| formula | space group | theory | result |
|---|---|---|---|
| AlPSeS3 | P1 | r2SCAN | distance between the nearest phosphorus and sulfur atoms 2.06 Å; distance between the nearest phosphorus and selenium atoms 2.21 Å; distance between the nearest aluminum and sulfur atoms 2.28 Å |
| LuNi2 Laves phase | Fd-3m | r2SCAN | distance between nearest nickel atoms 2.48 Å; distance between the nearest lutetium and nickel atoms 2.90 Å |
| C₁₆H₁₀F₁₀KNO | P-1, triclinic | r²SCAN+rVV10 | distance between the nearest carbon and hydrogen atoms 1.09 Å; distance between the nearest carbon and fluorine atoms 1.33 Å; distance between the nearest carbon and nitrogen atoms 1.36 Å; distance between the nearest carbon and oxygen atoms 1.43 Å; distance between the nearest potassium and oxygen atoms 2.64 Å |
| Heusler Pd2HfAl | Fm-3m | r2SCAN | distance between the nearest palladium and aluminum atoms 2.77 Å; distance between the nearest palladium and hafnium atoms 2.77 Å |
| Ga₃Cu₅ | Cmmm, orthorhombic | r2SCAN | distance between the nearest copper and gallium atoms 2.55 Å; distance between nearest copper atoms 2.60 Å |
| Al₂GaTi₃ | Cmmm, orthorhombic | r2SCAN | distance between the nearest gallium and aluminum atoms 2.78 Å; distance between the nearest titanium and gallium atoms 2.79 Å; distance between nearest aluminum atoms 2.80 Å; distance between nearest titanium atoms 2.80 Å |
| InMn₂O₅ | Pbam, orthorhombic | r²SCAN+U | distance between the nearest manganese and oxygen atoms 1.86 Å; distance between the nearest indium and oxygen atoms 2.14 Å |
| GaMn₆Ge | P-6m2, hexagonal | r2SCAN | distance between nearest manganese atoms 2.68 Å; distance between the nearest manganese and gallium atoms 2.69 Å; distance between the nearest manganese and germanium atoms 2.69 Å |
| FeGd₂SbO₇ | Imma, orthorhombic | r²SCAN+U | distance between the nearest antimony and oxygen atoms 1.97 Å; distance between the nearest iron and oxygen atoms 2.02 Å; distance between the nearest gadolinium and oxygen atoms 2.21 Å |
| PaCeBa₂O₆ | Fm-3m, cubic | r2SCAN | distance between the nearest protactinium and oxygen atoms 2.17 Å; distance between the nearest cerium and oxygen atoms 2.33 Å; distance between the nearest barium and oxygen atoms 3.18 Å |
| ZnKCsI₄ | P2₁/m, monoclinic | r²SCAN+rVV10 | distance between the nearest zinc and iodine atoms 2.60 Å; distance between the nearest potassium and iodine atoms 3.50 Å; distance between the nearest cesium and iodine atoms 3.76 Å |
| In₅IrPr | P4/mmm, tetragonal | r2SCAN | distance between the nearest iridium and indium atoms 2.77 Å; distance between nearest indium atoms 2.94 Å; distance between the nearest praseodymium and indium atoms 3.30 Å |
| Pd₃CaGe₂ | P6/mmm, hexagonal | r2SCAN | distance between the nearest palladium and germanium atoms 2.54 Å; distance between the nearest calcium and germanium atoms 3.29 Å |
| Ga₇Pd₂Sc₃ | Cmmm, orthorhombic | r2SCAN | distance between nearest gallium atoms 2.41 Å; distance between the nearest palladium and gallium atoms 2.41 Å; distance between the nearest scandium and gallium atoms 2.84 Å |
| C₈H₂₁Cl₂NOPdS₂ | P-1, triclinic | r²SCAN+rVV10 | distance between the nearest palladium and chlorine atoms 2.31 Å |
| Mo₄UCaO₁₆ | P2/c, monoclinic | r2SCAN | distance between the nearest molybdenum and oxygen atoms 1.71 Å; distance between the nearest uranium and oxygen atoms 1.80 Å; distance between the nearest calcium and oxygen atoms 2.32 Å |